We ran PBE+D3(BJ) on Au3Ag4In5 (space group P3m1, No. 156) and found that its theoretical energy band gap is 0.00 eV.